Computed values

At the scalar-relativistic Hartree-Fock level, the lithium–thallium neutral-atom pair in isolation (lowest electronic state found, head-on collision, by centre-of-mass energy) (remark: not checked against measurements; lacks spin-orbit coupling, which matters here) shows a distance of closest approach (at 1 eV) of 2.049 Å, a distance of closest approach (at 3 eV) of 1.747 Å, a distance of closest approach (at 10 eV) of 1.384 Å, a distance of closest approach (at 30 eV) of 1.082 Å and a distance of closest approach (at 100 eV) of 0.795 Å. At the HSE06-D3//r2SCAN+rVV10 level, W(CO)6 adsorbed on bare anatase TiO2(101) (coverage 0.86 per nm², intact) (remark: not checked against measurements) shows an adsorption energy (negative if bound) of -0.99 eV. At the r2SCAN-D4//ωB97X-D3(BJ) level, the electron-induced dipolar dissociation of gaseous TiF2Cl2 into Cl⁻ and TiF2Cl⁺ (remark: not checked against measurements) shows a thermochemical threshold energy at 0 K of 9.64 eV. At the r2SCAN level, a substitutional Ga impurity at the Zr site in ZrO2 in Pca21 shows a distance from the Ga atom to its nearest neighbour, O (charge +1) of 1.87 Å, a displacement of the Ga atom from the lattice site (charge +1) of 0.38 Å, a distance from the Ga atom to its nearest neighbour, O (charge -1) of 1.95 Å and a displacement of the Ga atom from the lattice site (charge -1) of 0.19 Å. At the HSE06 on r2SCAN geometries level, an O atom (bonded to 1 In, 1 Ga and 1 Zn; 3.94 Å from the defect) at an O vacancy (charge 0; the missing O was bonded to 1 In, 1 Ga and 1 Zn; nearest metals Ga at 1.4 Å, Zn at 1.5 Å, In at 2.8 Å, Ga at 3.3 Å and Zn at 3.5 Å) in amorphous In-Ga-Zn oxide (In:Ga:Zn = 1:1:4) (remark: such values missed their lab check; a learned potential made the glass) shows a quadrupole coupling C_Q of ¹⁷O of 5.34 MHz. At the BEEF-vdW on rescaled rev-vdW-DF2 geometries level, the Ta_Pd defect 2.3 Å below the Pd(111) surface (remark: the same calculation in rev-vdW-DF2 missed its lab check on pure metals) shows a substitution energy (Ta taken from solid Ta, Pd returned to solid Pd) of -3.18 eV and a segregation energy (from the like site 4.5 Å deep, negative if this site is favored) of -0.25 eV. At the transition-state theory on HSE06-D3(BJ)//r2SCAN+rVV10 level, the reaction S (adatom) + Si (top layer) → S (top layer) + Si (adatom) (an adatom's exchange into the top layer) on clean (001) surface of silicon with 2×1 periodicity (2.36 nm² cell) (remark: not checked against measurements; a bare dimer is flat rather than buckled in some state; its electronic state is in doubt) shows a log10 of the rate constant of crossing the barrier in s⁻¹ (400 °C) of -2.2, a log10 of the rate constant of crossing the barrier in s⁻¹ (600 °C) of 1.3, a log10 of the rate constant of crossing the barrier in s⁻¹ (800 °C) of 3.5 and a log10 of the rate constant of crossing the barrier in s⁻¹ (1000 °C) of 5.0. At the r2SCAN+rVV10//rev-vdW-DF2 level, RhCl(PF3)2(a) → RhCl(PF3)(a) + PF3(a) on hydrogen-precovered rhodium (111) at 5.1 H nm⁻² (1.57 nm² cell) (remark: the same calculation in rev-vdW-DF2 missed its lab check on clean surfaces' barriers; it may split as it lands; the slab's lower magnetic state isn't used) shows an activation barrier from the adsorbed reactant of 0.31 eV. At the r2SCAN level, an O atom (bonded to 2 Ga and 1 Zn; 2.86 Å from the defect) at an O vacancy holding one H (charge +1; as H on metal; the missing O was bonded to 1 Ga and 2 Zn; nearest metals Ga at 1.7 Å, Zn at 1.8 Å, Zn at 2.4 Å, Zn at 3.3 Å and Zn at 3.4 Å) in reduced-density amorphous InGaZnO4 (ρ = 5.53 g cm⁻³) (remark: not checked against measurements; a learned potential made the glass; without the cell's charged background, about 0.2 eV higher per unit of positive charge; with the core hole its sign may differ) shows an initial-state O 1s binding-energy shift (relative to its element's mean in the defect-free film) of 0.58 eV and an initial-state O 1s binding-energy shift (relative to the same atom without the defect) of 0.15 eV. At the r2SCAN+rVV10 level, Ge-alloyed polar Pca2₁ Hf0.5Zr0.5O2 with Ge on 9.38% of cation sites (stress-free, one quasi-random Zr15Hf14Ge3O64 cell) shows a volume per cation site of 33.38 Å³ and a mean polar displacement of the anions from their fluorite sites of 0.213 Å. According to r2SCAN, an O atom (bonded to 4 Ga; 3.75 Å from the defect) at interstitial H (charge -1; as a hydroxyl; nearest metals Ga at 2.4 Å, Ga at 2.4 Å, Ga at 2.5 Å, Ga at 2.8 Å and Ga at 3.2 Å) in amorphous Ga2O3 (remark: not checked against measurements; a learned potential made the glass; metals trap two of the electrons, and in HSE06 such forms are almost never as stable as charge +1; includes a lasting rearrangement of the glass; without the cell's charged background, about 0.2 eV higher per unit of positive charge; with the core hole its sign may differ) has an initial-state O 1s binding-energy shift (relative to its element's mean in the defect-free film) of 0.05 eV and an initial-state O 1s binding-energy shift (relative to the same atom without the defect) of -0.14 eV. At the ωB97M-V//r2SCAN+rVV10 level, the reaction O-H* + Hf(OtBu)4 → O-Hf(OtBu)3* + tBuOH (Hf(OtBu)4 = tetrakis(tert-butoxo)hafnium) at a full inhibitor layer of bis(dimethylamino)dimethylsilane (bound by SiMe2(NMe2)2 + H* → SiC4H12N* + C2H7N; 2.1 per nm²), less one molecule per cell, on non-crystalline SiO2 with 4.1 surface OH groups per square nanometer (1.45 nm² cell) (remark: not checked against measurements; crowded by its periodic images; one patch of a glass that a learned potential made; the reference layer relaxed to a lower form; the slab has a lower form) shows an activation barrier (from the adsorbed state) of 0.51 eV. According to r2SCAN ΔSCF on r2SCAN+rVV10 geometries, an N atom (bonded to 3 Si, and to Ti of the surface) of intact adsorbed trisilylamine on clean TiN(100) slab (coverage 0.86 per nm²) (remark: its lab check passed, but had no case like this; at best metastable, as a reacted form is lower) has a core-level N 1s binding energy (from the Fermi level, calibrated to one measured line) of 399.13 eV, a core-level N 1s binding-energy shift (relative to the substrate's own line) of 1.91 eV, an initial-state part of the N 1s shift (relative to the substrate's own line) of 0.83 eV and a final-state (screening) part of the N 1s shift (relative to the substrate's own line) of 1.08 eV. According to r2SCAN+rVV10 with spin–orbit coupling, Ga-site Ge in free-standing GaTe single layer (remark: such values missed their lab check) has a transition level above valence band (+1/0) of 0.97 eV, a transition level below conduction band (+1/0) of 0.74 eV, a transition level relative to the vacuum level (+1/0) of -4.44 eV, a transition level above valence band (0/-1) of 1.49 eV, a transition level below conduction band (0/-1) of 0.22 eV and a transition level relative to the vacuum level (0/-1) of -3.91 eV. At the ωB97M-V//ωB97X-D3(BJ) level, the gas-phase dissociation c-C5HF7⁻ → C5HF6 (SMILES F[C]1C(F)=CC(F)(F)C1(F)F) + F⁻ (parent molecule: 1,3,3,4,4,5,5-heptafluorocyclopentene) (remark: not checked against measurements) shows a dissociation energy at 0 K of 1.76 eV. At the LDA level, Ba-substituted perovskite SrTiO3 (1 Ba on Sr sites per 4 formula units) ((111) film clamped to the lattice of SrRuO3, space group Pm, pseudocubic axes a ≤ b ≤ c, single domain at 0 K and fixed strain) (remark: the same calculation in r2SCAN+rVV10 missed its lab check; functionals disagree on how polar it is; for one orientation of the dopants; seems to include a switch that may be irreversible; the cell is polar, so this may be a frozen ferroelectric's response; its symmetry isn't settled; r2SCAN+rVV10 missed a lab check of how strain shifts anatase's soft mode; omits the quantum motion that keeps real SrTiO3 non-polar) shows a polarization induced by 1 MV/cm (normal to the film, in the softer sense) of 35.88 μC/cm² and an energy density stored at 1 MV/cm (normal to the film, in the softer sense) of 5.67 J/cm³. According to ωB97X-D3(BJ), the gas-phase reaction HfCl4 + cyclo[OSiH2OSiH2OSiH2] → Hf(OSiH2OSiH2OSiH2Cl)Cl3 (second reactant: a molecular model of a siloxane ring of three Si; surface modeled: silica) (remark: the new group bends back onto the metal, which a surface may not allow) has a Hf-Cl distance (broken bond, in the product) of 4.98 Å, a Hf-Cl Mayer bond order (broken bond, in the product) of 0.00, a Hf-O distance (new bond in the product) of 1.92 Å, a Hf-O Mayer bond order (new bond in the product) of 1.04, a Si-Cl distance (new bond in the product) of 2.05 Å and a Si-Cl Mayer bond order (new bond in the product) of 1.16. At the r2SCAN-D4/SMD//B3LYP-D4 with no outer waters and a literature proton hydration energy level, the dissociation of aqueous C3H8NO3⁺ into H⁺ and C3H7NO3 (ligand, in any protonation state: L-serinate) (remark: the same calculation in ωB97M-V/SMD missed its lab check; the method's mean absolute error on like measurements is 3.4 log units) shows a pKa at 25 °C of 1.1. According to r2SCAN, layered hexagonal (held flat) ZnO with Mg on 50% of the cation sites (stress-free, one quasi-random Zn24Mg24O48 cell) (remark: the same calculation in HSE06 missed its lab check) has a calculated band gap (counting any defect levels) of 2.25 eV. According to transition-state theory on optB88-vdW//r2SCAN+rVV10, tetrakis(tert-butoxo)hafnium adsorbed on a full inhibitor layer of butylphosphonic acid (bound by BuPO3H2 → PC4H10O3* + ½ H2; 5.7 per nm²), less one molecule per cell, on bare Ru(0001) (1.57 nm² cell, gas at 10 Pa) (remark: not checked against measurements; the reference layer relaxed to a lower form; with estimated vibrations) has a log10 of the equilibrium fractional coverage by the intact molecule, ignoring reactions (250 °C) of -6.3. At the HSE06 ΔSCF on r2SCAN+rVV10 geometries level, a Si atom (bonded to 3 C and Cl) of intact adsorbed SiMe3Cl on bare Si(100), with buckled dimers (p(2×2)) (coverage 0.85 per nm²) (remark: not checked against measurements; at best metastable, as a reacted form is lower; less sure, as electrons probably drifted into a level that the hole pulls down) shows a core-level Si 2p3/2 binding-energy shift (relative to Si bonded to 3 C and Cl in gaseous SiMe3Cl) of 0.07 eV. According to DD-PBE0 on r2SCAN geometries, an extra Co atom in amorphous SiOCN with 11% H (charge 0, mean over cells' lowest sites) (remark: not checked against measurements; the glass is a bond-switching model; an electronic state is unsure; this method may prefer other sites) has a solution energy (against a free Co atom) of -1.22 eV. At the ωB97M-V//ωB97X-D3(BJ) level, gaseous Co(NO) (name: nitrosylcobalt) (remark: not checked against measurements; the double hybrid and the other functionals disagree; a ground state's spin is unsure; spin-contaminated; lacks the spin-orbit correction) shows an adiabatic ionization energy of 7.10 eV. According to r2SCAN, a Ga atom (neighbours O at 1.84, 1.90, 1.99, 2.05 and 2.32 Å; H at 1.95 Å; nearest metal Zn at 2.74 Å; 1.95 Å from the defect) at interstitial H (charge 0; as H on metal; nearest metals Zn at 1.8 Å, Ga at 1.9 Å, Ga at 2.8 Å, Ga at 2.8 Å and Zn at 3.1 Å) in In-Ga-Zn oxide (amorphous, 1:3:2 metal atomic ratio) (remark: a learned potential made the glass; this method's Ga and In couplings were 30 to 70% too small in two measured radicals; the isotropic part lacks core polarization; this form is never the stable one in HSE06) has an isotropic ⁶⁹Ga hyperfine coupling of -210 MHz, a principal ⁶⁹Ga hyperfine value (smallest in size) of -190 MHz, a principal ⁶⁹Ga hyperfine value (middle in size) of -216 MHz and a principal ⁶⁹Ga hyperfine value (largest in size) of -223 MHz. At the transition-state theory on optB88-vdW//r2SCAN+rVV10 level, ZrCl4 adsorbed on amorphous Si3N4 with 4.3 NH2 and 4.3 NH per 100 Å² of surface (1.16 nm² cell) (remark: not checked against measurements; one patch of a glass that a learned potential made; the slab has a lower form) shows a Arrhenius activation energy of molecular desorption (250 °C) of 1.93 eV, a log10 of the rate constant of molecular desorption in s⁻¹ (150 °C) of -5.2, a log10 of the rate constant of molecular desorption in s⁻¹ (250 °C) of -0.8, a log10 of the rate constant of molecular desorption in s⁻¹ (350 °C) of 2.2 and a log10 of the rate constant of molecular desorption in s⁻¹ (450 °C) of 4.3. According to RPBE ΔSCF on r2SCAN+rVV10 geometries, a surface Mo atom (bonded to H, O and 10 Mo, and to C of the adsorbate; 1.0 Å below the adsorbate-free surface's top heavy atom) beside intact adsorbed GaMe3 on Mo(110) surface with a 1/2 ML (2×1) oxygen overlayer in threefold sites (coverage 0.89 per nm²) (remark: its lab check passed, but had no case like this; at best metastable, as a reacted form is lower) has a core-level Mo 3d5/2 binding energy (from the Fermi level, calibrated to one measured line) of 228.13 eV and a core-level Mo 3d5/2 binding-energy shift (relative to the substrate's own line) of 0.24 eV. According to PBE0-D3(BJ), the gas-phase reaction SiMe3Et → SiHMe3 + C2H4 (remark: not checked against measurements) has a reaction enthalpy at 298 K of 142.0 kJ/mol and a reaction entropy at 298 K and 1 bar of 145 J/(mol K). At the r2SCAN-D4/SMD//B3LYP-D4 level, Si–Si bond rupture in aqueous medium with HF as the etching species (silicon represented by the cluster Si(SiH3)2(OH)–SiH3) (3 further explicit waters, etchant at 1 mol/L, associative path) (remark: this method missed its lab check) shows a Gibbs energy of the reactant complex relative to the separated reactants (25 °C) of 15.0 kJ/mol, a Gibbs energy of the first transition state relative to the separated reactants (Si-F forms and 2 H transfers, 25 °C) of 59.2 kJ/mol, a Gibbs energy of the intermediate relative to the separated reactants (adduct, 25 °C) of 61.4 kJ/mol, a Gibbs energy of the second transition state relative to the separated reactants (Si-Si breaks and 2 H transfers, 25 °C) of 93.0 kJ/mol and a Gibbs energy of the product complex relative to the separated reactants (25 °C) of -72.6 kJ/mol. According to HSE06 on r2SCAN geometries, an O atom (neighbours Ga at 1.84 Å (which has 3 O), Ga at 1.90 Å (4 O), Ga at 1.92 Å (4 O); 2.83 Å from the defect) at an O vacancy (charge +1; the missing O was bonded to 3 Ga; nearest metals Ga at 1.8 Å, Ga at 1.9 Å, Ga at 2.1 Å, Zn at 2.7 Å and Ga at 3.6 Å) in In-Ga-Zn oxide (amorphous, 1:2:1 metal atomic ratio) (remark: a learned potential made the glass; this form is never the stable one in HSE06) has a net s spin on the atom (in its PAW sphere) of 0.007 electrons and a net p spin on the atom (in its PAW sphere) of 0.054 electrons. According to DD-PBE0 + transition-state theory with r2SCAN prefactors, amorphous indium zinc oxide (In:Zn = 1:1 in atomic ratio) with interstitial hydrogen (remark: a learned potential made the glass; the activation energy is too high, to judge by measurements) has a standard deviation over samples of the activation energy of the defect's diffusivity (charge +1, 100 to 400 °C) of 0.16 eV. At the HSE06 ΔSCF on r2SCAN geometries level, an In atom (with a share of the trapped electrons; neighbours O at 2.07, 2.11 and 2.16 Å; nearest metal In at 2.80 Å; 1.76 Å from the defect) at an O vacancy (charge 0; the missing O was bonded to 4 In; nearest metals In at 1.8 Å, In at 2.0 Å, In at 2.6 Å, In at 3.0 Å and In at 3.7 Å) in non-crystalline In2O3 (remark: not checked against measurements; a learned potential made the glass; it may ionize in a larger cell) shows a core-level In 3d binding-energy shift (relative to its element's mean in the defect-free film) of -0.34 eV. According to r2SCAN, diffusion of interstitial Mo in CoSi2 in Fm-3m (remark: not checked against measurements) has a migration barrier (in all three dimensions) of 2.86 eV and a solution energy at the highest saddle (against bulk Mo) of 3.19 eV.